DFT results

## Nb4Pt in R-3m
DFT-PBEsol results
elastic constant C33: 334.9 GPa
elastic constant C44: 71.23 GPa
Poisson's ratio (Hill average): 0.349
longitudinal speed of sound in a polycrystal: 5.208 km/s
transverse speed of sound in a polycrystal: 2.507 km/s
elastic Debye temperature: 326.8 K

## HfTi2Zn3 in P-3m1
DFT-PBEsol results
elastic constant C33: 257.0 GPa
elastic constant C44: 46.93 GPa
Poisson's ratio (Hill average): 0.314
longitudinal speed of sound in a polycrystal: 4.905 km/s
transverse speed of sound in a polycrystal: 2.556 km/s
elastic Debye temperature: 339.9 K

## Ta2NbRh9 in P-3m1
DFT-HSE06 results
elastic constant C33: 572.4 GPa
elastic constant C44: 157.5 GPa
Poisson's ratio (Hill average): 0.252
longitudinal speed of sound in a polycrystal: 6.270 km/s
transverse speed of sound in a polycrystal: 3.610 km/s
elastic Debye temperature: 492.4 K

## Ba2SrCaCd in P4/mmm
DFT-PBEsol results
elastic constant C33: 30.91 GPa
elastic constant C44: 5.32 GPa
Drude plasma energy (mean over directions): 2.021 eV
Drude plasma energy (in the basal plane): 2.072 eV
Drude plasma energy (along c): 1.915 eV
resistivity times mean free path, ρλ (mean over directions): 33.67 10⁻¹⁶ Ω m²

## GePb2 in P3m1
DFT-PBEsol results
elastic constant C33: 62.46 GPa
elastic constant C44: 11.38 GPa
Poisson's ratio (Hill average): 0.355
longitudinal speed of sound in a polycrystal: 2.580 km/s
transverse speed of sound in a polycrystal: 1.222 km/s
elastic Debye temperature: 125.6 K

## MoRh6Sn in P4/mmm
DFT-PBEsol results
elastic constant C33: 426.2 GPa
elastic constant C44: 182.6 GPa
Poisson's ratio (Hill average): 0.273
longitudinal speed of sound in a polycrystal: 6.121 km/s
transverse speed of sound in a polycrystal: 3.423 km/s
elastic Debye temperature: 467.2 K

## BeCu2 in I4/mmm
DFT-HSE06 results
elastic constant C33: 180.4 GPa
elastic constant C44: 108.5 GPa
Poisson's ratio (Hill average): 0.290
longitudinal speed of sound in a polycrystal: 5.620 km/s
transverse speed of sound in a polycrystal: 3.057 km/s
elastic Debye temperature: 464.4 K

## TiTe4 in P4/mcc
DFT-r2SCAN results
elastic constant C33: 67.31 GPa
elastic constant C44: 13.18 GPa
Poisson's ratio (Hill average): 0.203
longitudinal speed of sound in a polycrystal: 3.123 km/s
transverse speed of sound in a polycrystal: 1.905 km/s
elastic Debye temperature: 201.0 K